DFT results

With PW91, we obtain for K2NaLiTa4O12 (Amm2) (remark: doubtful: it includes the strain energy of another functional's geometry) an enthalpy of mixing ΔH_mix from the Pmm2 end members KLiTa2O6 and KNaTa2O6 of 2.563 meV/atom.